Computed values

Formula & Case & Theory & Remark & Initial-state O 1s core-level binding energy shift relative to the O average in the defect-free film [eV] & Change in the atom's initial-state O 1s binding energy on introducing the defect [eV] \\
\hline
amorphous InGaZnO4 & O atom (bonded to 1 In and 2 Ga; 2.30 Å from the defect) at interstitial H (charge -1; as a hydroxyl; nearest metals Ga at 2.4 Å, Ga at 2.5 Å, Zn at 2.8 Å, Ga at 2.9 Å and Ga at 3.1 Å) & r2SCAN & not checked against measurements; a learned potential made the glass; metals trap two of the electrons, and in HSE06 such forms are almost never as stable as charge +1; without the cell's charged background, about 0.2 eV higher per unit of positive charge; with the core hole its sign may differ & -0.06 & 0.06 \\